DFT results

Compound & Space group & Method & Enthalpy of formation [eV per atom] \\
\hline
monoclinic Ba2Ta6O15(TeO3)2 & No. 12 & r²SCAN & -2.83 \\